1. free-standing (101)-oriented film of polar orthorhombic HfO2 (Pmn21, 6 cation layers thick), indexed on a 3.4 × 5.1 × 3.8 Å cell, with 2 H2O taken up on each face per 26 Å² cell, faces named by its polarization as cut: HSE06 on r2SCAN+rVV10 geometries (remark: the same calculation in r2SCAN+rVV10 missed its lab check; the film left that phase as it relaxed, and what it became depends on the search; rough, as the bare film leaves this phase) average adsorption energy E_ads per H2O molecule, referenced to the clean slab (negative if favourable) -1.064 eV